DFT results

orthorhombic ordered GaP0.5As0.5 (Pmc21), V_P⁰ defect (site 1 of 2), 32-atom cell, from the pure elements
functional: r2SCAN
energy of formation: 3.56 eV

tetragonal Hf4CoBi2 (I4/mcm)
functional: r2SCAN
electronic DOS in a window of about ±0.4 eV centered on the Fermi energy: 0.678 states/eV per atom

Li2Ta2Se3S (P3m1), As substituting for Se (site 3 of 3), 1 in 12
functional: LDA
remark: doubtful: it includes the strain energy of another functional's geometry
substitution energy E_sub: 1.18 eV

rhombohedral Nb2VWC3(11-20) slab (R3m), 6.1 Å film
functional: HSE06
remark: doubtful: it includes the strain energy of another functional's geometry
surface formation energy: 3.03 J m-2

trigonal Li2UN2(11-20) slab (P-3m1), 3.4 Å film
functional: r2SCAN
ionization energy: 2.35 eV

orthorhombic Nb2Tl5S4Cl9 (Immm), Cd_Tl defect (6-fold site), 1 in 10
functional: r2SCAN
lattice constant a: 7.121 Å
length of lattice vector b: 8.965 Å
c lattice constant: 16.18 Å
mean distance between the dopant and its 6 nearest neighbours: 2.709 Å
per-atom volume change ΔV/V0: -3.311 %

trigonal In2GaP2As(10-10) slab (P-3m1), 9.9 Å film
functional: r2SCAN
surface formation energy: 0.22 J m-2

hexagonal YZnGe (P63/mmc), Cu_Zn defect, 1 in 12
functional: PBEsol
electronic DOS in a window of about ±0.4 eV centered on the Fermi energy: 0.265 states/eV per atom

triclinic SnC2N2S2 (P-1), Cl_S defect (site 1 of 2), 1 in 8
functional: HLE16
net spin magnetic moment per cell: 0.996 μ_B
maximum site-projected spin moment: 0.411 μ_B

O1-NiO2 (P-3m1), Sc_Ni defect, 1 in 9
functional: r2SCAN+D3(BJ)
remark: doubtful
c lattice constant: 4.364 Å

Sc6SiSe5, (010) slab, about 12 Å thick ({110} on the underlying cubic axes), with Y for the outermost Sc
functional: PBEsol
computed band gap: 0.00 eV

FeSb2O6 (P42/mnm)
functional: PBEsol
electronic DOS in a window of about ±0.4 eV centered on the Fermi energy: 0.226 states/eV per atom
spin polarization around the Fermi energy: -83.63 %
maximum site-projected spin moment: 3.587 μ_B